Calculated properties

crystal; symmetry; system; theory; remark; result
α-quartz SiO2; P3221; C on Si's site next to a vacancy of O, net spin 0 μB at charge +2 and 1 μB at charge +1, in a metastable form at charge +2; HSE06 hybrid DFT; "one charge is never the lowest (negative U); other motions may carry the capture; the carrier changes its orbital on the way; one vibration describes it poorly; such barriers missed their lab check, and real ones can be far lower"; Marcus barrier height for electron trapping at the defect with charge +2 0.46 eV
a-InGaZnO (In:Ga:Zn = 2:3:1); -; 12 Zn atoms, defect-free, quenched sample 5; r2SCAN meta-GGA; "not checked against measurements; a learned potential made the glass"; "one-sigma scatter of initial-state 1s BE shifts among Zn atoms 0.32 eV; minimum initial-state Zn 1s binding energy shift relative to the mean -0.60 eV; highest initial-state Zn 1s binding energy minus the mean for the same atoms 0.46 eV"
β-Si3N4; -; N vacancy complexed with an O atom occupying a N lattice site (V_N–O_N), on the N site with 3 Si neighbours at a mean 1.73 Å and the N site with 3 Si neighbours at a mean 1.74 Å, net spin 0 μB at charge -2 and 1 μB at charge -3; HISS; such barriers missed their lab check, and real ones can be far lower; "height of the crossing point above the initial-state minimum in the configuration coordinate diagram, electron capture at q = -2 0.00 eV; Marcus barrier height for electron trapping at the defect with charge -2 0.00 eV"
a-InGaZnO (In:Ga:Zn = 3:1:1); -; "In atom (neighbours O at 2.01, 2.14, 2.15 and 2.28 Å; H at 1.75 Å; nearest metal Ga at 2.97 Å; 1.75 Å from the defect) at an O vacancy with one H 2.7 Å away (charge -1; as H on metal; the missing O was bonded to 4 In; the metals nearest to the vacant site are In at 1.9 Å, In at 2.3 Å, In at 2.6 Å, In at 2.7 Å and In at 2.8 Å)"; LAK ΔSCF on r²SCAN geometries; "not checked against measurements; a learned potential made the glass; it may ionize in a larger cell; metals trap two of the electrons, and in HSE06 such forms are almost never as stable as charge +1; without the cell's charged background, about 0.2 eV higher per unit of positive charge"; core-electron binding energy shift ΔCEBE of In 3d from the In mean in the defect-free film -0.33 eV
CH3CH2OH* → CH3CH2O* + H* step on the (0001) facet of Ru precovered with 1.3 hfac per nm²; -; 1.59 nm² cell, hfac: hexafluoroacetylacetonate; harmonic transition-state theory on r²SCAN+rVV10//rev-vdW-DF2; "the same calculation in rev-vdW-DF2 missed its lab check on clean surfaces' barriers; the barrier may be too high, as the path starts above the reactants' lowest state"; "log10(k_f/s⁻¹) at 200 °C 2.6; log10(k_f/s⁻¹) at 300 °C 4.5; log10(k_f/s⁻¹) at 400 °C 5.8; log10 of the reverse rate constant in s⁻¹ at 300 °C, per site at unit coverages -1.1"
the aqueous cleavage of the Si-O bond of SiF3-OSi(OH)3 (a cluster model of SiO2) by HF2⁻; -; 4 further explicit waters, etchant at 1 mol/L, associative path; ωB97M-V/SMD//B3LYP-D4; this method missed its lab check; "reactant-complex free energy at 25 °C, referenced to the free reactants 6.3 kJ mol⁻¹; relative free energy ΔG of the adduct IM1 at 25 °C (separated reactants taken as zero) -36.0 kJ mol⁻¹; ΔG(TS2, Si–F formation + H transfer) vs. separated reactants at 25 °C -14.5 kJ mol⁻¹; ΔG of the second intermediate vs. separated reactants (adduct, 25 °C) -35.6 kJ mol⁻¹; Gibbs free energy of the third intermediate (adduct) relative to the separated reactants at 25 °C -52.2 kJ mol⁻¹; free energy of the Si–O bond-breaking transition state TS4 relative to the isolated reactants at 25 °C -33.1 kJ mol⁻¹"
SiO2 on the polar faces of 4H-SiC; -; "O atom (bonded to 2 Si at 1.64 Å with an angle of 123°; 2.6 Å from the defect's centre; 1.7 Å into the amorphous SiO2 from the interface at the C face (000-1) of 4H-SiC) at an O vacancy (charge 0; 4.3 Å into the amorphous SiO2 from the interface at the C face (000-1) of 4H-SiC) in a stack"; PBEsol ΔSCF on HSE06 geometries; "atoms' shifts narrowly missed their lab check; one small model of the interface"; "defect-induced shift in the O 1s binding energy of the same atom 0.13 eV; O 1s core-level shift in the initial-state approximation, with respect to the same atom in the absence of the defect 0.23 eV; contribution of final-state screening to the oxygen 1s XPS shift compared with the same atom without the defect -0.10 eV"
the reaction Al(CH3)2Cl* → Al(CH3)2* + Cl* on Al/Ni-terminated NiAl(110) precovered with 22.4 Ni per nm²; -; 0.94 nm² cell; optB88-vdW//rev-vdW-DF2; "the same calculation in rev-vdW-DF2 missed its lab check on clean surfaces' barriers; the surface itself rearranges; the layer rearranges into a higher form than its reference, and a lower one may exist"; "transition-state energy referenced to the vapor-phase reactant -1.98 eV; coverage-induced shift of the transition-state energy from its clean-surface value, both relative to the gas phase -1.03 eV"
missing O atom with H added, near the boundary of amorphous ZrO2 on amorphous Al2O3; -; 0.1 Å into the amorphous Al2O3 from interface 1; HISS; "one site in one model; the same calculation in HSE06 missed its lab check"; thermodynamic transition level ε(+1/0) relative to the valence band maximum of amorphous ZrO2 5.18 eV
a-In-Zn-O (cation ratio In:Zn = 2:1); -; "In atom (bonded to 5 O; 3.95 Å from the defect) at interstitial H (charge -1; as H on metal; nearest metals Zn at 1.6 Å, Zn at 1.8 Å, Zn at 2.9 Å, In at 2.9 Å and In at 3.1 Å)"; LAK on r²SCAN geometries; "such values missed their lab check, which had only other elements; a learned potential made the glass; usually not the lowest form at this charge"; ¹¹⁵In quadrupolar coupling constant C_Q 432 MHz
Mo3Al; Pm-3n, no. 223; freestanding 1.18-nm-thick (100)-oriented thin film, 9 atomic layers, both faces Al/Mo-terminated; PBEsol on rescaled r²SCAN geometries; -; density of states at the Fermi level 0.752 states/(eV atom)
Mo(N(CH3)2)4/purge/HCOOH/purge sequence for thermal ALD of Mo on Mo(111); -; doses: 10 Pa for 2 s then 100 Pa for 10 s, with 5 s purges; a mean-field microkinetic model on rev-vdW-DF2 (worse than guessing on published processes); "this model missed its lab check; the model has no sink for the precursor's carbon, so any that stays limits growth; saturation is unsure, as dense layers rebuild the surface; no growth of Mo, with solid C favoured; that may be false, as this functional puts deposition too far uphill"; net areal density of Mo atoms added per cycle at 200 °C 0.13 atoms/nm²
HfZrO4; Pc; C on O's site, on the O site with 2 Hf + 2 Zr neighbours at a mean 2.19 Å, net spin 0 μB at charge +4 and 1 μB at charge +3, in a metastable form at charge +4; HSE06 hybrid DFT; "it has rearranged away from the named sites; such energies were too low in their lab check"; "E_em^vert (e⁻ capture, initial q = +4) 1.64 eV; vertical defect-to-conduction-band transition energy, initial charge +3 4.58 eV"
reaction Al(CH3)2(Cp)* → Al(CH3)2* + (Cp)* on Al/Ir-terminated IrAl(110); -; -; r²SCAN+rVV10//rev-vdW-DF2; "the same calculation in rev-vdW-DF2 missed its lab check; an adsorbate's ring lies on the surface, and has nearly left its metal"; forward activation barrier from the adsorbed reactant 0.69 eV
gas-phase protolysis Pt(MeCp)(CH3)3 + HBr → Pt(MeCp)(CH3)2Br + CH4; -; -; r²SCAN-D4//ωB97X-D3(BJ); the same calculation in ωB97M-V missed its lab check on transition metals' reaction enthalpies; H(products) − H(reactants) at 298 K -102.6 kJ mol⁻¹
bixbyite In2O3; Ia-3; Hf on In's site next to Zn on In's site, charge +1, spin 1/2, on the In site with 6 O at a mean 2.19 Å and the In site with 6 O at a mean 2.19 Å, about C1 symmetry, nucleus: In with 6 O at 2.12 to 2.26 Å, 2.26 Å from the atom with the most spin; PBEsol on HSE06 geometries; a lower, rearranged state exists; "¹¹⁵In nuclear quadrupole coupling constant 147 MHz; atomic spin population (Voronoi partitioning) -0.002 electrons"
reaction Al(N(CH3)2)2Cl* → Al(N(CH3)2)Cl* + N(CH3)2* on Al/Cu-terminated η2-CuAl(001) (axes b < c < a); -; -; rev-vdW-DF2; "this method missed its lab check; the barrier may be too low, as DFT didn't follow the whole path"; "forward activation barrier from the adsorbed reactant 1.09 eV; transition-state energy referenced to the vapor-phase reactant -2.14 eV"
gaseous BH(NMe2)2; -; name: bis(dimethylamino)borane; binary-encounter-Bethe (BEB) theory on Hartree-Fock orbitals with an ωB97M-V threshold; this method missed its lab check; peak value of the total electron ionisation cross-section Q_ion 17.5 Å²
rutile SnO2; -; Ga atom occupying a Sn lattice site (Ga_Sn), net spin 2 μB at charge +1 and 1 μB at charge 0, in a metastable form at charge 0; HISS + one-dimensional multiphonon theory with HSE06 coupling; "other routes probably dominate; such values missed their lab check badly, and real capture can be far faster"; direct NMP electron capture cross section, 300 K, charge state +1 3e-23 cm²
MgZn7Se8; F-43m, no. 216; N atom occupying a Se lattice site (N_Se), an ordered alloy, on the 16e site with 3 Zn + 1 Mg neighbours at a mean 2.47 Å, with the pure elements as reservoirs; rev-vdW-DF2 with HSE06 band edges; not checked against measurements; "defect formation enthalpy with the Fermi energy at midgap 1.86 eV; defect charge state q (E_F at midgap) -1 e"
Zn-doped Σ19(331)[1-10] symmetric tilt GB of fcc Cu; -; one solute atom per 1.11 nm²; RPBE; only its sign in r2SCAN was checked against measurements; Rice-Wang strengthening energy per solute atom (positive = strengthening, negative = embrittling), solute in its most stable site on either fracture surface -0.18 eV
4H-SiC; P63mc; B on Si's site next to Sc on Si's site, 4H polytype, charge -1, spin 1/2, on the hexagonal site of Si and the quasi-cubic site of Si, about Cs symmetry, nucleus: C with 1 B at 1.82 Å, 3 Si at 1.92 to 1.93 Å and 1 Sc at 2.81 Å, 2.97 Å from the atom with the most spin; DD-PBE0 on HSE06 geometries; -; "A_iso(¹³C) 23.6 MHz; ¹³C anisotropic hyperfine parameter b (A∥ = a + 2b) 5.40 MHz; atomic spin population (Voronoi partitioning) 0.053 electrons"
Co; Fm-3m, no. 225; atomic N_ads on the (111) face, unreconstructed, with the B step (close-packed, with a triangular microfacet), on the vicinal (332) surface with terraces 11.3 Å wide, one N per 7.3 Å of step, with N in the terrace's middle, in an hcp hollow, bonded to 3 Co of the terrace; RPBE on rescaled PBEsol geometries; -; μ(N) 0.1 μ_B
Ge(100)-(2×1), with one OH and one H on each dimer, and every OH on the same side of the row; -; "surface O atom (bonded to Ge, and to W of the adsorbate; level with the adsorbate-free surface's top heavy atom) beside the adsorbed product of the step O-H* + WF6 → O-WF5* + HF, coverage 0.78 per nm²"; r²SCAN on r²SCAN+rVV10 geometries; "the product may have lower forms; less sure, as electrons probably drifted into a level that the hole pulls down"; Bader atomic charge q(O) in the core-hole final state, hole charge counted -0.69 e
amorphous HfO2 with 6.7 F per nm²; -; "surface Hf atom (bonded to 5 O and F, and to Cl of the adsorbate; 3.3 Å below the adsorbate-free surface's top heavy atom) beside intact adsorbed BCl3, coverage 0.84 per nm²"; HSE06 ΔSCF on r²SCAN+rVV10 geometries; "its lab check passed, but had no case like this; one small patch, and a learned potential made the glass; the surface is metastable, as it has a lower form; less sure for a transition metal in a compound"; XPS chemical shift of Hf 4f7/2 from the substrate component 0.87 eV
amorphous SiO2 on rutile SnO2(101); -; "Si atom (bonded to 4 O at 1.58 to 1.68 Å; 0.7 Å into the amorphous SiO2 from the interface) in a stack"; HSE06 hybrid DFT; one small model of the interface; ground-state intrinsic atomic orbital (IAO) charge on the silicon atom 1.75 e
SiH3CH3 adsorbed on silicon-terminated IrSi(011) (lattice axes b < a < c) with a precoverage of 5.1 F per nm²; -; 1.57 nm² cell; rev-vdW-DF2; it may split as it lands; "sum of net atomic Bader charges over the adsorbate 0.22 e; ΔΦ_ads -0.59 eV; ω_max of the adsorbate (harmonic) 3054 cm^-1"
the gas-phase ligand exchange Ga(C2H5)(CH3)2 + Al(CH3)3 → Ga(CH3)3 + Al(C2H5)(CH3)2; -; -; collision-limit rate theory on PBE0-D3(BJ)//ωB97X-D3(BJ); "not checked against measurements; no saddle was found, and the real rate may be far lower"; "log10 of an upper bound on the high-pressure-limit rate coefficient in cm³ molecule⁻¹ s⁻¹ at 100 °C -10.1; log10 of an upper bound on the high-pressure-limit rate coefficient in cm³ molecule⁻¹ s⁻¹ at 200 °C -10.0; log10 of an upper bound on the high-pressure-limit rate coefficient in cm³ molecule⁻¹ s⁻¹ at 300 °C -9.9; log10 of an upper bound on the high-pressure-limit rate coefficient in cm³ molecule⁻¹ s⁻¹ at 400 °C -9.8"
w-AlN; -; N interstitial complexed with a Hf atom occupying an Al lattice site (N_i–Hf_Al), in its lowest form at each charge; r2SCAN meta-GGA; not checked against measurements; "relaxation volume (charge state +1, electron reservoir at the VBM) 17.8 Å3; ΔV_rel (q = +1, E_F = E_C) 24.5 Å3; dE_f/dε_∥ ((001) biaxial strain, tension positive, charge state +1, E_F = E_VBM) -373 meV/%; rate of change of the formation energy with uniaxial-stress tensile strain along [100], q = +1, Fermi energy at the valence band edge, lowest value over orientations -173 meV/%; upper limit over orientations of the formation energy vs. tensile strain slope, uniaxial stress along [100], charge +1, Fermi energy at the valence band edge -68 meV/%"
regular Si-Si bond near the SiO2/strained-Si0.75Ge0.25(001) interface (lattice-matched in plane to Si); -; 1.5 Å into the Si0.75Ge0.25 from interface 1, total charge 0, reaction: Si-Si + H2O → Si-OH + H-Si; RPBE; "one path at one site in one model; a route with other bond changes is lower; HSE06 and r2SCAN have different tops; not checked against measurements"; "forward reaction barrier 3.13 eV; E_TS − E_FS 2.97 eV"
aqueous cleavage of the Si-O bond of Si(OH)2-O in the ring Si(OH)2O(SiH2O)4 (a cluster model of SiO2) by HF with HCl; -; 3 further explicit waters, etchant at 1 mol/L, its parts already together, an alternative to the lowest path found, associative path; LC-ωPBE-D3(BJ)/SMD//B3LYP-D4; this method missed its lab check; free energy of activation ΔG_act (25 °C, max. rise from reactants or any prior minimum) 61.1 kJ mol⁻¹
PtAl2; Fm-3m, no. 225; one extra C atom, having taken the site of one Pt, which it pushed off; RPBE; "not checked against measurements; a lower pair with a displaced host atom isn't counted"; "formation energy above that of the most favorable C site, at the Pt-rich extreme where the formation energy of a native defect falls to zero 0.00 eV; formation energy above that of the most favorable C site, at the Al-rich extreme where the formation energy of a native defect falls to zero 1.30 eV; formation energy relative to the most stable C site, at the midpoint of the chemical potential range 0.60 eV"